Pm-3m NiAl(110) with a Pnma SrRuO3(100) overlayer
functional: r²SCAN+rVV10
work of separation: 1.85 J m⁻²
shortest film–substrate distance: 1.81 Å
V_CPD: -0.02 eV